First-principles data

At the RPBE level, C(i)-V(Ni) in Ni2Si (space group No. 62) (Ni vacancy at Wyckoff 4c, nearest Si neighbor at 2.32 Å) (remark: not checked against measurements) shows a relative formation energy of C (most stable site = 0) under extreme Ni-rich conditions, at which a native defect forms at no energy cost of 1.64 eV, a relative formation energy of C (most stable site = 0) under extreme Si-rich conditions, at which a native defect forms at no energy cost of 0.03 eV and a formation energy above that of the most favorable C site, for chemical potentials at the middle of their allowed range of 0.38 eV.

At the RPBE level, interstitial C next to a vacancy of Al in Al2Ti (space group Cmmm) (vacancy on the 4j Al site, with the a axis shorter than b) (remark: not checked against measurements) shows a relative formation energy of C (most stable site = 0) under extreme Al-rich conditions, at which a native defect forms at no energy cost of 1.98 eV, a relative formation energy of C (most stable site = 0) under extreme Ti-rich conditions, at which a native defect forms at no energy cost of 1.28 eV and a formation energy above that of the most favorable C site, for chemical potentials at the middle of their allowed range of 1.63 eV.